Calculated properties

aqueous-phase scission of the gallium–arsenic bond in Ga(OH)₂(H₂O)-AsH₂ (a molecular model for GaAs) by H₂SO₄, 3 further explicit waters, etchant at 1 mol/L, its parts already together, a path on which the metal first binds the new group | LC-ωPBE-D3(BJ)/SMD//B3LYP-D4 (remark: this method missed its lab check; includes the metal's uptake of water; the metal may hold too few waters) | ΔG_INT1 vs. separate reactants (bond unbroken, no new ligand other than H2O on the metal, 25 °C) -24.9 kJ/mol